First-principles data

r2SCAN run on monoclinic Sr10Si10O (space group C2/m, no. 12), neutral interstitial nitrogen atom, 42-atom supercell finished: mean density of states in a window of roughly ±0.4 eV centred on EF = 0.225 states/eV per atom
LDA run on rhombohedral PdNi6 (space group R-3m, no. 166) (remark: doubtful: it includes the strain energy of another functional's geometry) finished: ΔHf = 0.09 eV/atom
r2SCAN run on Ta4CN3 (space group P-6m2) finished: mean density of states in a window of roughly ±0.4 eV centred on EF = 0.349 states/eV per atom
mBEEF run on Ca4Co8Ga11Ge (space group Imm2) finished: mean density of states in a window of roughly ±0.4 eV centred on EF = 0.582 states/eV per atom